- ClF₃ on unpassivated Cu₂O(111), coverage 0.81 per nm², reacted: split into Cl (on Cu) and 3 × F (on Cu), 3 Cl-F bonds opened: r²SCAN+rVV10 (remark: the gap nearly closes, so it's sensitive to the cell and method; distant slab atoms move, so it may depend on the cell's size; the surface is metastable, as it has a lower form) shortest bond length between an Cl atom of the adsorbate and an Cu atom of the surface 2.15 Å, shortest bond length between an F atom of the adsorbate and an Cu atom of the surface 1.79 Å